Computed values

vdW-DF2 gives a Pb substitutional on Sn in SnAu<sub>2</sub>BaS<sub>4</sub> in C222<sub>1</sub> (sublattice concentration 1/4) a computed widest gap in the density of states around E<sub>F</sub> of 0.688 eV and a computed energy of the lowest unoccupied state relative to the highest occupied state of 0.688 eV.